Calculated properties

At the HSE06 + spin-orbit coupling level, hole carriers in BaSn₂O₂(OH)₂ [P2₁/m, no. 11] shows a S (600 K, doping 1e+18 cm⁻³) of 675 μV/K, a S (600 K, doping 1e+19 cm⁻³) of 477 μV/K, a S (600 K, doping 1e+20 cm⁻³) of 280 μV/K and a S (600 K, doping 1e+21 cm⁻³) of 97 μV/K.
At the r2SCAN level, KZr₂(PO₄)₃ [R3̄c, no. 167] shows a square root of the per-axis mean-square displacement (MSD) of K at 0 K of 0.076 Å, a square root of the per-axis mean-square displacement (MSD) of Zr at 0 K of 0.033 Å, a square root of the per-axis mean-square displacement (MSD) of P at 0 K of 0.040 Å and a square root of the per-axis mean-square displacement (MSD) of O at 0 K of 0.064 Å.